Calculated properties

| crystal | symmetry | system | theory | result |
|---|---|---|---|---|
| LiScO2 | P6_3/mmc | - | DD-r2SCANH | calculated direct band gap 6.606 eV |
| 2H-NbSe2 | P63/mmc | +1.5% shear strain between [1-100] and [0001] | HSE06+D3(BJ) | density of states within about 0.2 eV of the Fermi energy 0.732 states/eV per atom; total energy per atom referenced to zero strain 0.178 meV per atom; shear stress component 0.177 GPa |